DFT results

- monoclinic SrGaTaO5(100) in No. 15: r²SCAN surface energy per unit area 1.1 J m⁻²
- monoclinic CoSn(PO4)2 in No. 12, temperature: 300, grain: 50: r²SCAN+U r2SCAN+U BTE 4ph share of heat-carrying phonon scattering at T = 300 K 8.6 %, r2SCAN+U BTE phonon MFP at 50% thermal conductivity accumulation at 300 K 33.6 nm, ratio of polycrystalline (50 nm grains) to single-crystal lattice thermal conductivity at 300 K in r2SCAN+U 56.9 %
- cubic GaNb4S8(100) in No. 216: r²SCAN work function Φ 5.0 eV
- hexagonal ordered UGa1.5Al0.5 in No. 187: r²SCAN CIE 1976 a,b chroma 3, L* value 77, CIE a* 2, yellowness (b*) 3, lowest of the three principal plasma energies 1.98 eV, Ep,mid/Ep,max of the three principal plasma energies 0.73
- monoclinic Pd5Ge(011) in No. 12: r²SCAN+rVV10 work function Φ 4.9 eV
- tetragonal TbFe4Al8 in No. 139: r²SCAN+DMFT at 600 K with a fixed double counting, paramagnetic, with an assumed rate for phonons ρ(T = 600 K) calculated within DMFT 110 μΩ cm
- trigonal Fe7Ni2 in No. 164: r²SCAN largest atom-resolved magnetic moment 3.02 Bohr magnetons, magnetization 2.38 T, absolute spin polarisation at the Fermi level 52 %, min(E_non-FM) − EFM 119 meV per magnetic atom
- orthorhombic ordered In0.5Ga0.5PS4 in No. 16: r²SCAN+rVV10 density ρ 2.58 g/cm3, E_hull (compound itself excluded from the hull) 80 meV per atom, E_coh per atom 3.54 eV/atom
- orthorhombic ScSBr in No. 59: r²SCAN+rVV10 MFP below which phonons contribute 50% of κ_lat at 300 K (r²SCAN, BTE) 13.7 nm, fractional four-phonon contribution to the inverse lifetime of heat-carrying phonons at 300 K from Boltzmann transport theory at the r2SCAN level 13.6 %
- orthorhombic CePtSi2(101) in No. 63: r²SCAN surface energy per unit area 1.4 J m⁻²
- orthorhombic CrCo6Ga5 in No. 65: r²SCAN elastic shear modulus 92 GPa, modulus of elasticity 236 GPa
- monoclinic terbium disulfide in No. 14: r²SCAN+rVV10 elastic shear modulus 52 GPa, modulus of elasticity 131 GPa
- AgIn5Te8 in P-42m: r²SCAN high-frequency relative permittivity 9.36
- triclinic ordered PbZr0.75Ti0.25O3 in No. 1: G0W0 with spin-orbit coupling computed energy band gap 4.3 eV
- orthorhombic YMoO3 in No. 62: r²SCAN+U, at 300 K with vibrations finite-temperature volume V at 300 K (r²SCAN+U, vibrations included) 12.49 A^3/atom
- cubic PtSnSe in No. 198, temperature: 600, bands: hse06, carriers: holes, doping: 19: AMSET without the carriers' screening of phonons (r²SCAN's bands fitted to HSE06's, without spin-orbit coupling) polar optical phonon (POP) fraction of intrinsic hole scattering at 600 K 87 %, intrinsic hole–polar-phonon scattering rate at 600 K 31.7 per ps, hole conductivity σp from AMSET (10¹⁹ holes/cm³, 600 K) 210 S/cm, p-type Seebeck coefficient S (10¹⁹ cm⁻³, 600 K, AMSET) 449 μV/K
- hexagonal V5Si3N in No. 193: r²SCAN computed energy band gap 0.0 eV
- monoclinic ScNb2O6 in No. 14: r²SCAN K0 211 GPa
- LiRuIn2 in Fm-3m, (110) surface: PBEsol work function Φ 4.3 eV
- monoclinic Cu2HgSiTe2Se2 in No. 5, temperature: 500: r²SCAN+rVV10 r2SCAN-BTE phonon thermal conductivity at 500 K, maximised over all directions 0.97 W/(m·K), κL (avg., isotopically pure, 500 K, r2SCAN-BTE) 0.88 W/(m·K), fractional four-phonon contribution to the inverse lifetime of heat-carrying phonons at 500 K from Boltzmann transport theory at the r2SCAN level 31.6 %, MFP below which phonons contribute 50% of κ_lat at 500 K (r²SCAN, BTE) 28.1 nm, κ_lat along the a axis at 500 K from the phonon Boltzmann equation in r2SCAN 0.80 W/(m·K), b-axis κl at T = 500 K obtained by solving the BTE with the r²SCAN functional 0.97 W/(m·K)
- rhombohedral RbLaO2 in No. 166: r²SCANh computed smallest direct band-gap energy Eg,dir 4.65 eV, computed band-gap energy (incl. SOC) 4.56 eV, density ρ 5.41 g/cm3, E_hull (compound itself excluded from the hull) -103 meV per atom
- lacunar spinel AlMo4S8(111) in No. 216: r²SCAN (remark: may be polar) surface energy per unit area 0.9 J m⁻²
- monoclinic Ba11Cd8Bi14 in No. 12: r²SCAN elastic shear modulus 15 GPa, modulus of elasticity 39 GPa
- tetragonal ordered Mg0.5Hg0.25Cd0.25Se in No. 121: a fit to the RPA's screening (on r²SCAN's bands) range-separation parameter 1.15 Å⁻¹